r2SCAN meta-GGA run on PtSe4Sn, Al-for-Sn substitution in a sheet, doped with 16.7% aluminum finished: z_max − z_min of the atomic positions = 3.025 Å, average nearest-neighbor distance at the 6-coordinate dopant site = 2.572 Å, per-atom area change ΔA/A0 = -1.641 %